DFT results

crystal, theory, remark, result
gas-phase reaction SiI3N(CH3)2 → SiI3NCH3 + CH3, a collision-limit estimate on r2SCAN-D4//PBE0-D3(BJ) with Lindemann falloff, not checked against measurements; a structure keeps a stray imaginary mode, "log10 of an upper bound on the rate constant in s⁻¹ (300 °C, in 100 Pa of N2) -9.3"
the reaction Si(CH3)3* → Si(CH3)2* + CH3* on Al-terminated θ-CuAl2(001), rev-vdW-DF2, -, Si-C distance in the transition state (breaking bond) 2.65 Å; magnitude of the transition state's imaginary frequency (rigid slab) 162 cm-1; net Bader charge on the adsorbate in the transition state -1.03 e; zero-point correction to the forward barrier -0.05 eV